Simulation summary

tetragonal GaLiSi2As4 (I-42m) by DFT-HSE06 => ω_max(Γ) in HSE06 without LO-TO splitting 480 cm^-1, IR intensity of the strongest mode (HSE06) 680 km/mol per formula unit, volume-normalised total infrared band strength at the HSE06 level 9.90 km/mol per Å³, HSE06 IR intensity ratio I_max/ΣI 40 %, HSE06 frequency of the most intense IR mode 372 cm^-1